Calculated properties

[PBEsol] Nb2WMoS6Se2, sheet, +1.5% biaxial strain in its plane: average nearest-neighbor distance ⟨d_NN⟩ = 2.439 Å, vertical height h between the lowest and highest atoms = 3.231 Å, shortest S–neighbor distance in the first coordination shell = 2.406 Å, d_max from S to its first coordination shell = 2.468 Å
[PBE] Fe₂RhNi (No. 123), +1.5% [001] uniaxial strain, lateral dimensions fixed: average nearest-neighbor distance ⟨d_NN⟩ = 2.534 Å, shortest Fe–neighbor distance in the first coordination shell = 2.480 Å, d_max from Fe to its first coordination shell = 2.622 Å
[PBE] Sc2InAlN4 (C2/m), +3% shear strain between [100] and [010]: average nearest-neighbor distance ⟨d_NN⟩ = 2.156 Å, shortest Sc–neighbor distance in the first coordination shell = 2.165 Å, d_max from Sc to its first coordination shell = 2.333 Å
[PBE] RhSi (No. 14), (001) biaxial strain, ε_∥ = -2.25%, ε_⊥ = 0: average nearest-neighbor distance ⟨d_NN⟩ = 2.388 Å, shortest Rh–neighbor distance in the first coordination shell = 2.388 Å, d_max from Rh to its first coordination shell = 2.981 Å
[r2SCAN] Cd₇Sn (No. 123), [001]–[100] shear strain: +3%: average nearest-neighbor distance ⟨d_NN⟩ = 3.103 Å, shortest Sn–neighbor distance in the first coordination shell = 3.162 Å, d_max from Sn to its first coordination shell = 3.304 Å
[PBE+D3(BJ)] trigonal Te (P3221), +1.6% uniaxial strain along [11-20], other dimensions held: average nearest-neighbor distance ⟨d_NN⟩ = 2.912 Å, shortest Te–neighbor distance in the first coordination shell = 2.912 Å, d_max from Te to its first coordination shell = 2.917 Å
[r2SCAN+rVV10] W2Mo2SeTe7 (Pm), +6.75% shear strain between [010] and [001]: average nearest-neighbor distance ⟨d_NN⟩ = 2.708 Å, shortest Se–neighbor distance in the first coordination shell = 2.629 Å, d_max from Se to its first coordination shell = 2.716 Å
[PBE+D3(BJ)] WV2ReS8 (P-6m2), on the lattice of WMo2ReS8: average nearest-neighbor distance ⟨d_NN⟩ = 2.372 Å, mean distance between the vanadium site and the 6 closest atoms = 2.345 Å
[PBEsol] VP₂O₇ (No. 14), (001) biaxial strain, ε_∥ = -2.4%, ε_⊥ = 0: average nearest-neighbor distance ⟨d_NN⟩ = 1.562 Å, shortest O–neighbor distance in the first coordination shell = 1.509 Å, d_max from O to its first coordination shell = 1.605 Å
[PBEsol] Ga₆AsN₅ (No. 157), (0001) biaxial strain, ε_∥ = +2.4%, ε_⊥ = 0: average nearest-neighbor distance ⟨d_NN⟩ = 2.019 Å, shortest Ga–neighbor distance in the first coordination shell = 1.962 Å, d_max from Ga to its first coordination shell = 2.094 Å
[PBE] InAl5As6 (Cm), on the lattice of InAl5P6: average nearest-neighbor distance ⟨d_NN⟩ = 2.396 Å, mean distance between the arsenic site and the 4 closest atoms = 2.417 Å
[PBEsol] Cd3Zn3S5Se (P3m1), +3% uniaxial strain along [11-20], other dimensions held: average nearest-neighbor distance ⟨d_NN⟩ = 2.398 Å, shortest Zn–neighbor distance in the first coordination shell = 2.322 Å, d_max from Zn to its first coordination shell = 2.474 Å
[PBEsol] CdGePSb (No. 160), lattice fixed to that of CdGePAs: average nearest-neighbor distance ⟨d_NN⟩ = 2.442 Å, mean distance between the antimony site and the 4 closest atoms = 2.620 Å
[r2SCAN] Hf₃Ti₂MoN₆ (No. 6), (010) biaxial strain, ε_∥ = -2.4%, ε_⊥ = 0: average nearest-neighbor distance ⟨d_NN⟩ = 2.112 Å, shortest N–neighbor distance in the first coordination shell = 1.998 Å, d_max from N to its first coordination shell = 2.250 Å
[PBE] In2GaAlO6 (R3), +2.4% biaxial strain in the (0001) plane, other dimensions held: average nearest-neighbor distance ⟨d_NN⟩ = 2.003 Å, shortest Ga–neighbor distance in the first coordination shell = 1.991 Å, d_max from Ga to its first coordination shell = 2.195 Å
[PBEsol] wurtzite Si₀.₅Ge₀.₅ (No. 186), -2.25% [1-100] uniaxial strain, lateral dimensions fixed: average nearest-neighbor distance ⟨d_NN⟩ = 2.364 Å, shortest Si–neighbor distance in the first coordination shell = 2.364 Å, d_max from Si to its first coordination shell = 2.399 Å
[PBEsol] ordered Hf₀.₅Zr₀.₅ (No. 8), lattice fixed to that of HfTi: average nearest-neighbor distance ⟨d_NN⟩ = 2.957 Å, mean distance between the zirconium site and the 12 closest atoms = 3.010 Å
[r2SCAN] CdSb (No. 123), lattice fixed to that of InSb: average nearest-neighbor distance ⟨d_NN⟩ = 3.026 Å, mean distance between the cadmium site and the 6 closest atoms = 3.055 Å
[PBEsol] MgSiO₃ (No. 12), (001) biaxial strain, ε_∥ = +2%, ε_⊥ = 0: average nearest-neighbor distance ⟨d_NN⟩ = 1.786 Å, shortest Si–neighbor distance in the first coordination shell = 1.636 Å, d_max from Si to its first coordination shell = 1.636 Å
[PBE+D3(BJ)] AlB₅N₅P (No. 8), [100]–[010] shear strain: +2.25%: average nearest-neighbor distance ⟨d_NN⟩ = 1.516 Å, shortest N–neighbor distance in the first coordination shell = 1.430 Å, d_max from N to its first coordination shell = 1.475 Å
[PBE] SnRuSe4 (Cmmm), on the lattice of PbRuSe4: average nearest-neighbor distance ⟨d_NN⟩ = 2.592 Å, mean distance between the tin site and the 6 closest atoms = 2.822 Å
[PBE] PbFe₂O₄ (No. 9), [010]–[001] shear strain: +2.25%: average nearest-neighbor distance ⟨d_NN⟩ = 1.924 Å, shortest O–neighbor distance in the first coordination shell = 1.841 Å, d_max from O to its first coordination shell = 1.883 Å
[PBE] Ti₂VMoSi₈ (No. 21), [100]–[001] shear strain: +4.5%: average nearest-neighbor distance ⟨d_NN⟩ = 2.508 Å, shortest V–neighbor distance in the first coordination shell = 2.527 Å, d_max from V to its first coordination shell = 2.755 Å
[r2SCAN] Sc₂InAl₃Cd₃O₁₂ (No. 8), lattice fixed to that of Sc₂InAl₃Mg₃O₁₂: average nearest-neighbor distance ⟨d_NN⟩ = 1.897 Å, mean distance between the cadmium site and the 4 closest atoms = 2.081 Å
[PBEsol] In3Al5Sb8 (Cm), +3% biaxial strain in the (010) plane, other dimensions held: average nearest-neighbor distance ⟨d_NN⟩ = 2.744 Å, shortest Sb–neighbor distance in the first coordination shell = 2.708 Å, d_max from Sb to its first coordination shell = 2.877 Å
[PBEsol] Si2CGe (P3m1), +3% biaxial strain in the (0001) plane, other dimensions held: average nearest-neighbor distance ⟨d_NN⟩ = 2.077 Å, shortest Ge–neighbor distance in the first coordination shell = 2.167 Å, d_max from Ge to its first coordination shell = 2.167 Å
[PBE] MgZnO2 (P3m1), -1.5% uniaxial strain along [1-100], other dimensions held: average nearest-neighbor distance ⟨d_NN⟩ = 1.984 Å, shortest Zn–neighbor distance in the first coordination shell = 1.999 Å, d_max from Zn to its first coordination shell = 2.001 Å
[PBE] In2NAs (R3m), +1.6% biaxial strain in the (0001) plane, other dimensions held: average nearest-neighbor distance ⟨d_NN⟩ = 2.363 Å, shortest As–neighbor distance in the first coordination shell = 2.586 Å, d_max from As to its first coordination shell = 2.714 Å
[PBEsol] GeSi₅C₆ (No. 8), lattice fixed to that of PbSi₅C₆: average nearest-neighbor distance ⟨d_NN⟩ = 1.938 Å, mean distance between the germanium site and the 4 closest atoms = 2.003 Å
[PBE] Ba₃AlAs₃ (No. 64), [010]–[001] shear strain: +2.25%: average nearest-neighbor distance ⟨d_NN⟩ = 2.881 Å, shortest As–neighbor distance in the first coordination shell = 2.530 Å, d_max from As to its first coordination shell = 2.553 Å
[PBEsol] AuI (No. 186) (remark: doubtful): average nearest-neighbor distance ⟨d_NN⟩ = 2.749 Å, unit-cell edge length c = 7.308 Å
[PBEsol] AuAgAl (No. 160), [0001]–[11-20] shear strain: +2.4%: average nearest-neighbor distance ⟨d_NN⟩ = 2.641 Å, shortest Al–neighbor distance in the first coordination shell = 2.624 Å, d_max from Al to its first coordination shell = 2.967 Å